monoclinic Pt2VSb3 (P21/m) was studied in r2SCAN+rVV10, where its net magnetic moment μ equals 0.0 μ_B/atom.